We ran optPBE-vdW on Rh5Pd (P4/mmm) and found that its D(E) averaged from about 0.2 eV below to about 0.2 eV above E_F is 1.528 states/eV per atom.

We ran DFT (LDA) on Mo2Al (P-3m1) and found that its D(E) averaged from about 0.2 eV below to about 0.2 eV above E_F is 0.520 states/eV per atom and its mean magnitude of the group velocity on the Fermi surface is 5.807 10⁵ m/s.